TM gives HfCr3Al2C2 (space group P3m1) a D(E) averaged from about 0.2 eV below to about 0.2 eV above EF of 0.606 states/eV per atom. r²SCAN predicts that Ga3AsTe3 (space group R3m) (remark: doubtful: it relaxed to a cell whose proportions differ from the given one's by over 8%) has a D(E) averaged from about 0.2 eV below to about 0.2 eV above EF of 0.040 states/eV per atom. HSE06 predicts that Hf2TiRu (space group P4/mmm, no. 123) has a D(E) averaged from about 0.2 eV below to about 0.2 eV above EF of 0.797 states/eV per atom and an average band velocity magnitude at EF of 4.144 10⁵ m/s. GGA-PBEsol gives B27-titanium monoboride a D(E) averaged from about 0.2 eV below to about 0.2 eV above EF of 0.498 states/eV per atom, a polycrystalline shear modulus in the Voigt-Reuss-Hill approximation of 200.4 GPa, a modulus of elasticity (Hill average) of 460.8 GPa, a Poisson's ratio νH in the Hill approximation of 0.150, a polycrystalline longitudinal sound velocity of 10.19 km/s and a transverse acoustic velocity vT in polycrystalline form of 6.539 km/s. In the lab, TiB (Pnma) shows a Young's modulus of 371 GPa. WC gives Hf2V3Co (space group R-3m, no. 166) (pressure: 15 GPa) a D(E) averaged from about 0.2 eV below to about 0.2 eV above EF of 0.831 states/eV per atom. LDA gives MgVRh2 (space group Fm-3m, no. 225) a D(E) averaged from about 0.2 eV below to about 0.2 eV above EF of 1.199 states/eV per atom, an average band velocity magnitude at EF of 1.984 10⁵ m/s, a DOS spin polarization near EF of 38.71 % and a highest spin magnetic moment among all atomic sites of 0.416 μB. LDA predicts that Ti3HfO (space group Pm-3m) has a D(E) averaged from about 0.2 eV below to about 0.2 eV above EF of 0.799 states/eV per atom, a polycrystalline shear modulus in the Voigt-Reuss-Hill approximation of 83.65 GPa, a modulus of elasticity (Hill average) of 215.1 GPa, a C11 of 256.4 GPa, a C12 of 123.0 GPa and a C44 of 97.27 GPa. LAK predicts that Ta4MoSi3 (space group Cmmm, no. 65) (pressure: 2 GPa) has a D(E) averaged from about 0.2 eV below to about 0.2 eV above EF of 0.511 states/eV per atom. GGA-PBEsol gives UAgCu4 (space group F-43m, no. 216) (remark: not the ground state) a D(E) averaged from about 0.2 eV below to about 0.2 eV above EF of 2.095 states/eV per atom, a DOS spin polarization near EF of 80.00 % and a highest spin magnetic moment among all atomic sites of 1.444 μB. BLYP predicts that RhCo2CuAl4 (space group R-3m) has a D(E) averaged from about 0.2 eV below to about 0.2 eV above EF of 0.573 states/eV per atom. rMS-RPBEl predicts that Tl4RuO4 (space group C2/m, no. 12) has a D(E) averaged from about 0.2 eV below to about 0.2 eV above EF of 0.257 states/eV per atom, a DOS spin polarization near EF of 97.44 % and a highest spin magnetic moment among all atomic sites of 1.521 μB. HSE06 predicts that LaRuPbSi (space group P21/m) (+2% uniaxial strain along [010]) has a D(E) averaged from about 0.2 eV below to about 0.2 eV above EF of 0.287 states/eV per atom, a ΔE vs. the undeformed cell of 3.566 meV atom⁻¹ and a uniaxial stress σ (positive in tension) of 2.757 GPa. BLYP predicts that TiMo5Ge2 (space group P-4m2, no. 115) has a D(E) averaged from about 0.2 eV below to about 0.2 eV above EF of 0.487 states/eV per atom. GGA-PBEsol predicts that Ca2FePbO6 (space group I4/m, no. 87) (remark: not the ground state) has a D(E) averaged from about 0.2 eV below to about 0.2 eV above EF of 0.488 states/eV per atom, a DOS spin polarization near EF of -57.46 % and a highest spin magnetic moment among all atomic sites of 2.091 μB. SOGGA11 gives MgZr2Mo (space group P4/mmm) (+2.25% uniaxial strain along [001], other dimensions held) (remark: doubtful: it relaxed to a cell whose proportions differ from the given one's by over 8%) a D(E) averaged from about 0.2 eV below to about 0.2 eV above EF of 1.038 states/eV per atom, an average band velocity magnitude at EF of 2.616 10⁵ m/s, a ΔE vs. the undeformed cell of 0.996 meV atom⁻¹ and a uniaxial stress σ (positive in tension) of 0.887 GPa. vdW-DF-cx predicts that Ti2CSi (space group P6_3/mmc, no. 194) (remark: doubtful) has a D(E) averaged from about 0.2 eV below to about 0.2 eV above EF of 0.372 states/eV per atom. rMS-RPBEl predicts that Y2Pt2In (space group P4/mbm) (remark: doubtful) has a D(E) averaged from about 0.2 eV below to about 0.2 eV above EF of 0.553 states/eV per atom. HSE06 gives La2Lu2In2O (space group I4/mmm, no. 139) a D(E) averaged from about 0.2 eV below to about 0.2 eV above EF of 0.269 states/eV per atom, a polycrystalline shear modulus in the Voigt-Reuss-Hill approximation of 42.59 GPa, a modulus of elasticity (Hill average) of 104.2 GPa, a C11 of 125.6 GPa, a C12 of 50.92 GPa and a C13 of 27.04 GPa. HSE03 predicts that hexagonal ditungsten trinitride has a D(E) averaged from about 0.2 eV below to about 0.2 eV above EF of 0.300 states/eV per atom. HSE06 gives CuZnGa2 (space group Cmcm, no. 63) (-1% (010) biaxial strain) a D(E) averaged from about 0.2 eV below to about 0.2 eV above EF of 0.240 states/eV per atom, a ΔE vs. the undeformed cell of 1.859 meV atom⁻¹ and a mean in-plane normal stress in the tension-positive convention of -1.575 GPa. WC gives Zr6FeBi2 (space group P-62m, no. 189) a D(E) averaged from about 0.2 eV below to about 0.2 eV above EF of 1.015 states/eV per atom. rVV10 predicts that Ni3In (space group Pm-3m, no. 221) (+5.4% [110]/[001] shear strain) has a D(E) averaged from about 0.2 eV below to about 0.2 eV above EF of 1.022 states/eV per atom, an average band velocity magnitude at EF of 2.278 10⁵ m/s, a DOS spin polarization near EF of -51.49 %, a highest spin magnetic moment among all atomic sites of 0.261 μB, a ΔE vs. the undeformed cell of 11.00 meV atom⁻¹ and a σ_shear of 4.906 GPa. r²SCAN predicts that D019 MoCo3 (space group P6_3/mmc, no. 194) has a D(E) averaged from about 0.2 eV below to about 0.2 eV above EF of 0.672 states/eV per atom, a DOS spin polarization near EF of 18.83 % and a highest spin magnetic moment among all atomic sites of 0.830 μB. v2-sregTM gives NbPt8 (space group I4/mmm, no. 139) a D(E) averaged from about 0.2 eV below to about 0.2 eV above EF of 0.881 states/eV per atom.